DFT results

formula  system  method  remark  segregation energy from its most stable site in bulk Ru (negative if bound) [eV]
interstitial C at the (10 -9 -1 7)/(5 -11 6 7) asymmetric grain boundary (22°) of hcp Ru  site ranked 63 of 101 from the most stable by a learned potential, 0.84 solute atoms per nm²  r2SCAN  not checked against measurements  -0.49